First-principles data

| Crystal | Space group | System | Theory | Remark | Result |
|---|---|---|---|---|---|
| H-terminated Si(001)-(2×1) | - | reaction SiCl2(g) + H* → SiHCl2* (insertion in a surface bond) at a surface Ge atom next to Ge, 2.36 nm² supercell | transition-state theory on HSE06-D3(BJ)//r2SCAN+rVV10 | not checked against measurements | base-10 logarithm of the per-site rate (s⁻¹, per free site) of barrier crossing from the gas at 1 Torr and 400 °C 2.4; base-10 logarithm of the per-site rate (s⁻¹, per free site) of barrier crossing from the gas at 1 Torr and 600 °C 2.3; base-10 logarithm of the per-site rate (s⁻¹, per free site) of barrier crossing from the gas at 1 Torr and 800 °C 2.2; base-10 logarithm of the per-site rate (s⁻¹, per free site) of barrier crossing from the gas at 1 Torr and 1000 °C 2.2; common logarithm of the rate constant in s⁻¹ for the adsorbed reactant to cross the barrier at 400 °C 8.4; common logarithm of the rate constant in s⁻¹ for the adsorbed reactant to cross the barrier at 600 °C 9.4 |
| Ru | P6<sub>3</sub>/mmc | Br interstitial migration, Br adjacent to 7 Ru at the highest saddle for diffusion parallel to the (001) plane | r2SCAN meta-GGA | rough, from a coarse k-mesh | V<sub>rel</sub> 26.6 Å³ |
| a Si dangling bond (backed by three Si) near the interface of HfO2 on Si(001) | - | 0.7 Å into the Si from interface 2, the lower (001) face of Si against HfO2, total charge 0, reaction: Si• + NH3 → Si-NH2 + H | HISS | one path at one site in one model; the released atom ends up bonded, not free; not checked against measurements | energy of the final state relative to the initial state -0.06 eV |
| Ga<sub>2</sub>O<sub>3</sub> (amorphous) | - | O atom (bonded to 3 Ga; 2.83 Å from the defect) at interstitial H (charge -1; as H on metal; nearest metals Ga at 1.5 Å, Ga at 2.7 Å, Ga at 2.9 Å, Ga at 3.1 Å and Ga at 3.4 Å) | HSE06 on r2SCAN geometries | such values missed their lab check; a learned potential made the glass; usually not the lowest form at this charge | oxygen-17 quadrupolar coupling C_Q 5.85 MHz |
| amorphous Si3N4 with 4.3 NH2 and 4.3 NH per nm² | - | reaction [C5H7O2]* + Ru(EtCp)(dmpd) → dmpd* + [C5H7O2]Ru(EtCp) (Ru(EtCp)(dmpd) = (2,4-dimethylpentadienyl)(ethylcyclopentadienyl)ruthenium) at a full inhibitor layer of acetylacetone (enol) (bound by Hacac + NH2* → C5H7O2* + NH3; 3.4 per nm²), less one molecule per cell,, 1.16 nm² cell, gas at 10 Pa | transition-state theory on HSE06-D3(BJ)//r2SCAN+rVV10 | not checked against measurements; crowded by its periodic images; from a constrained structure, not a true saddle; its edge-sharing tetrahedra may be unusually reactive; one patch of a glass that a learned potential made; the final products' energy is unknown; the slab has a lower form; with estimated vibrations | common logarithm of the net per-site reaction rate in s⁻¹ at 150 °C, competition from other reactions ignored -78.4; common logarithm of the net per-site reaction rate in s⁻¹ at 250 °C, competition from other reactions ignored -63.6; common logarithm of the net per-site reaction rate in s⁻¹ at 350 °C, competition from other reactions ignored -53.5 |
| Si | - | V<sub>Si</sub>–N<sub>Si</sub>, most favourable atomic arrangement for each defect charge | HSE06 hybrid DFT | it may have changed its form | change in defect formation energy at -2% biaxial strain in the (001) plane, most favorable orientation, charge state +1, Fermi level at the VBM -631 meV; change in defect formation energy at -1% strain under uniaxial stress along [110] for charge state +1, most favorable orientation, Fermi level at the VBM -214 meV |
| InGaZnO<sub>4</sub> | P2/m | V<sub>Zn</sub>–Al<sub>Ga</sub>, Ga and Zn ordered in rows, charge -1, spin 1/2, about C1 symmetry, nucleus: In with 6 O at 2.10 to 2.26 Å, 4.64 Å from the atom with the most spin | HSE06 hybrid DFT | this charge is never the stable one | C<sub>Q</sub>(¹¹⁵In) 219 MHz; asymmetry parameter of the electric-field-gradient (EFG) tensor 0.73; ∫(ρ↑ − ρ↓) dV over the atom's Voronoi cell 0.000 electrons; PAW-sphere s spin population of the atom -0.001 electrons |
| free-standing (-111) slab of monoclinic (P21/c) Hf<sub>0.5</sub>Zr<sub>0.5</sub>O<sub>2</sub> with 6 cation layers | - | Hf and Zr in alternate planes, bare, doped with 1 Si for Hf per 44 Å² cell, dopants in the outermost cation layer | r2SCAN+rVV10 | not checked against measurements | energy to dissolve Si, consuming low cristobalite and producing monoclinic HfO<sub>2</sub> 0.950 eV per Si; doping-induced change in the vacuum level difference (dopant-side surface minus opposite surface) 0.72 eV |
| two-atom system of uncharged Ar and Cr in free space | - | lowest-energy electronic solution found, interaction potential in units of the bare nucleus–nucleus Coulomb energy | scalar-relativistic r2SCAN | not checked against measurements | Coulomb screening function at an internuclear distance of 0.5 Å 0.0706; Coulomb screening function at an internuclear distance of 0.6 Å 0.0500; Coulomb screening function at an internuclear distance of 0.7 Å 0.0347; Coulomb screening function at an internuclear distance of 0.8 Å 0.0234; Coulomb screening function at an internuclear distance of 0.9 Å 0.0165; Coulomb screening function at an internuclear distance of 1 Å 0.0123 |
| oxygen vacancy (V_O) close to the interface between amorphous Al<sub>2</sub>O<sub>3</sub> and amorphous InGaZn<sub>4</sub>O<sub>7</sub> | - | 2.2 angstroms inside the InGaZn<sub>4</sub>O<sub>7</sub> (amorphous) from interface 1 | TASK | one site in one model; shallow levels aren't counted; a lower structure may be missing | thermodynamically stable charge state with E<sub>F</sub> at the valence band maximum of amorphous InGaZn<sub>4</sub>O<sub>7</sub> 2 e; stable charge state at the CBM of amorphous InGaZn<sub>4</sub>O<sub>7</sub> 0.00 e |
| SiHCl<sub>3</sub> adsorbed on the clean NiAl(110) surface | - | coverage 1.08 × 10¹⁴ cm⁻², molecular state | r2SCAN+rVV10 | at best metastable, as a reacted form is lower in r2SCAN+rVV10 | shortest nonbonded Cl···Ni distance between adsorbate Cl and surface Ni 3.78 Å; largest-magnitude change in Si-Cl bond length on adsorption (signed) 0.002 Å; largest-magnitude change in Si-H bond length on adsorption (signed) 0.000 Å |
| gas-phase dissociative electron attachment e⁻ + PtMe3(OH) → PtMe2(OH) + CH3⁻ | - | - | r2SCAN-D4//ωB97X-D3(BJ) | not checked against measurements | thermodynamic threshold energy at 0 K 2.06 eV |
| oxidation of the Ge–Si bond in the SiGe cluster model Ge(SiH<sub>3</sub>)(OH)<sub>2</sub>-SiH<sub>3</sub> by HO<sub>2</sub>⁻ in water | - | multi-step oxidation in 1 M etchant, no added explicit water molecules | ωB97M-V/SMD//B3LYP-D4 | this method missed its lab check; no saddle was found, so a constrained structure stands in for it; with so few waters the separated reactants lie too high, so the etchant seems too reactive | ΔG<sub>TS2</sub> relative to the free reactants (Ge-Si breaking, T = 25 °C) -32.0 kJ mol⁻¹ |
| splitting of surface-bound CH<sub>2</sub>CHCHCCH<sub>2</sub> into surface-bound CH<sub>2</sub>CCHCCH<sub>2</sub> and one hydrogen adatom on the nickel/silicon-terminated (010) face of NiSi (b the shortest axis, c the longest) | - | - | harmonic transition-state theory on rev-vdW-DF2 | this method missed its lab check on barriers; only an estimate, as no saddle converged | log10(k<sub>f</sub>/s⁻¹) at 200 °C 3.7; log10(k<sub>f</sub>/s⁻¹) at 300 °C 5.4; log10(k<sub>f</sub>/s⁻¹) at 400 °C 6.5; log₁₀(k_−1/s⁻¹), reverse step, per site with θ = 1 for each reacting adsorbate, T = 300 °C 4.8; reactive sticking coefficient at 300 °C (log10) 0.0 |
| ZrN | Fm-3m | Ti impurity, element-rich limits at μ<sub>i</sub> = μ<sub>i</sub>(pure element) or where a vacancy formation energy reaches zero, other compounds neglected | RPBE on r2SCAN geometries | the same calculation in r2SCAN missed its lab check | activation energy for Zr-vacancy-mediated diffusion at equilibrium under Zr-rich conditions, referenced to the most stable site 5.55 eV; equilibrium activation energy Q for diffusion via Zr vacancies in the N-rich limit, measured from its lowest-energy site 3.58 eV |
| surface site with coordination number 5 on α-AlF<sub>3</sub>(01-12) | - | reaction Al(NH2)3* → Al vacancy + Al(NH2)3(g) at a top Al atom (originally bonded to 5 F), 1.92 nm² supercell | RPBE//r2SCAN+rVV10 | not checked against measurements; a state may be metastable | E<sub>des</sub> of the etch product 2.85 eV |